Simulation summary

HSEsol predicts that L12 Fe3Pt has a lowest zone-centre optic mode frequency (negative when imaginary) of 123.3 cm⁻¹.